Calculated properties

| Compound | Space group | Method | Result |
|---|---|---|---|
| Al10 Mg1 Ru2 | Cmcm | r²SCAN | 400–700 nm absorption cross section per volume of a sphere in water in the small-particle limit 8.9 μm²/μm³; 700–1350 nm absorption cross section per volume of a sphere in water in the small-particle limit 3.9 μm²/μm³ |
| Cr1 Mg2 N4 Ti1 | P2/m | r²SCAN | L* value 61; CIELAB a* -2; CIELAB b* -8; CIE 1976 a,b chroma 8 |